First-principles data

Task: estimate the PBEsol result for Cl at the Σ7 (321)[-111] symmetric tilt grain boundary in fcc Ir (1.21 solute atoms per nm²) (remark: the same calculation in r2SCAN missed its lab check).
Answer: segregation energy from its most stable site in bulk Ir (negative if bound) (most stable site) -2.19 eV